Computed values

crystal; symmetry; case; method; remark; result
ZrTi3O8; Cmmm; -; GFN1-xTB (tight binding); -; hole mass (harmonic mean over directions) 0.879 m_e
tin strontium hafnium oxide SnSrHf2O6; P4/mmm; -; DFT-PBEsol; doubtful; hole mass (harmonic mean over directions) 1.892 m_e
indium scandium oxide InScO3; C2/m; -; DFT-PBE; -; hole mass (harmonic mean over directions) 2.632 m_e
calcium magnesium antimonide CaMg2Sb2; P-3m1; on the lattice of CaMg2Bi2; DFT-PBE; -; "hole mass (harmonic mean over directions) 0.207 m_e; shear modulus (Hill average) 22.38 GPa; Young's modulus (Hill average) 54.04 GPa; elastic constant C11 64.95 GPa; elastic constant C12 18.97 GPa"
tetragonal SrWO4; -; -; mBJ; doubtful; hole mass (harmonic mean over directions) 3.040 m_e
ordered In0.5Ga0.5Se0.5Te0.5; -; 2D slab; DFT-PBE; -; hole mass (harmonic mean over directions) 0.201 m_e
ordered Hf0.5Ti0.5I4; P2; -; PBE+D3(BJ); -; hole mass (harmonic mean over directions) 0.565 m_e
Al2B4N5P; P3m1; -; DFT (LDA); -; hole mass (harmonic mean over directions) 0.203 m_e
Tl2CO3; C2/m; +4.5% biaxial strain in the (010) plane; AM05; doubtful; hole mass (harmonic mean over directions) 3.247 m_e
tungsten oxide WO3; P-42_1m; -; BLYP; doubtful; hole mass (harmonic mean over directions) 1.598 m_e
lead aluminum zirconium oxide PbAl2ZrO6; P4/mmm; -; DFT-r2SCAN; doubtful; hole mass (harmonic mean over directions) 0.480 m_e
ordered W0.5Mo0.5S0.75Se1.25; P3m1; -1.5% biaxial strain in the (0001) plane; PBE+D3(BJ); -; "hole mass (harmonic mean over directions) 1.214 m_e; energy relative to the unstrained cell 7.003 meV/atom; mean in-plane stress, positive in tension -3.933 GPa"
ordered Sn0.25Ge0.75O2; C2/m; +1% uniaxial strain along [001], other dimensions held; DFT (LDA); -; "hole mass (harmonic mean over directions) 1.340 m_e; energy relative to the unstrained cell 0.837 meV/atom; uniaxial stress, positive in tension 3.124 GPa"
GeHf5N8; I-4; -2.25% biaxial strain in the (001) plane; mBJ; -; hole mass (harmonic mean over directions) 1.642 m_e
GaAl2P2N; Imm2; -; PBE+D3(BJ); -; hole mass (harmonic mean over directions) 0.324 m_e
ordered Hf0.5Zr0.5O2; Pmmn; +2% biaxial strain in the (001) plane; vdW-DF-cx; doubtful; hole mass (harmonic mean over directions) 1.374 m_e